First-principles data

Within r2SCAN meta-GGA, O solute at the 52.2° asymmetric (3 -4 0)/(2 -11 10) boundary, Σ75, in FCC Ir (lowest arrangement found, 5.41 solute atoms per nm²) (remark: the solute changed the boundary's structure; a lower structure may exist) is found to have a nearest-neighbor O-Ir distance (shortest) of 1.87 angstrom, a mean QTAIM charge of the O solute atoms of -0.82 e and an avg. Voronoi volume (O solutes) of 13.5 Å³.